First-principles data

Sn₄Cu₃Ag₉ [Pm], Pb substitutional on Sn (site 4 of 4), site fraction 1/8 / SCAN+rVV10 (remark: doubtful) / density of states within about 0.4 eV of the Fermi level 0.282 states/eV per atom
PtCo₂Fe₃ (101̄0) [P3̄m1], 10.5 Å thick / HSE06 (remark: doubtful: it includes the strain energy of another functional's geometry) / surface energy 2.35 J/m2
Ti2NSb [P63/mmc] / PET-OMAD-S (machine-learned potential) / formation energy -1.20 eV/atom
Ir4Co2Ru3 [Immm] / PET-OMat-S (machine-learned potential) / volume 13.4 Å³/atom